Calculated properties

formula & case & functional & remark & solute binding energy relative to a substitutional site in bulk CuAl2, negative if bound [eV] \\
\hline
Ni substituted for Cu at the (211) twin boundary of θ-phase CuAl2 & substituted for the most compressed Cu atom, one solute atom per 0.74 nm² of grain boundary & r2SCAN meta-GGA & not checked against measurements & 0.01 \\